Simulation summary

Within r2SCAN meta-GGA, the CdTe(001)–HfRu interface is found to have an interfacial energy σ of 1.03 J m-2.

Within r2SCAN meta-GGA, the 4H-SiC(0001)–TiGa3 interface is found to have an interfacial energy σ of 1.09 J m-2.

Ga on AlGaSb2(001) was studied in r2SCAN meta-GGA, where its interfacial energy σ equals 0.49 J m-2.

Within r2SCAN meta-GGA, the AlN(10-10)–V3Si interface is found to have an interfacial energy σ of 1.85 J m-2.

the AlGaN2(0001)–Tl interface was studied in r2SCAN meta-GGA, where its interfacial energy σ equals 1.61 J m-2.

Within r2SCAN meta-GGA, CaBi2 on GaN(10-10) is found to have an interfacial energy σ of 0.67 J m-2.

the 6H-SiC(000-1)–ScNiSi interface was studied in r2SCAN meta-GGA, where its interfacial energy σ equals 1.79 J m-2.

Within r2SCAN meta-GGA, the β-Ga2O3(100)–EuSi2 interface is found to have an interfacial energy σ of -3.87 J m-2.